Computed values

rev-vdW-DF2//r2SCAN+rVV10 run on OH-terminated SiO2(101) (α-cristobalite, single silanols, 4.9 OH nm⁻²), etch step (*NH)2(*O)SiF + HCl(g) → (*NH)2SiClF + *OH (HCl breaking the Si-O back bond; NH in place of two of the site's O neighbours), in-plane cell area of 1.63 nm² (remark: r2SCAN+rVV10 missed its lab check on barriers) finished: activation energy E_a with respect to the adsorbed reactant state = 1.94 eV, transition-state energy relative to the separated reactants = 1.46 eV, E_a,rev = 1.08 eV
rev-vdW-DF2//r2SCAN+rVV10 run on otherwise clean Si(001)-2×1, strained by −1.5% in its plane, reaction GeH3* → GeH2* + H* (decomposition of an adsorbed fragment; the group's H moves to a surface Si atom that is three or more bonds from its site, and its Ge atom bonds to a surface Si atom that is bonded to its site) at the two atoms of one dimer (Si-GeH3 and Si-H), 2.29 nm² cell (remark: r2SCAN+rVV10 missed its lab check on barriers; a bare dimer is flat rather than buckled in some state; a lower path may exist; its electronic state is in doubt; other bonds change too; the path was followed in a higher electronic state) finished: E_a = 0.76 eV, E_a,rev = 0.60 eV, overall energy barrier (largest rise from any state to a later one) = 0.76 eV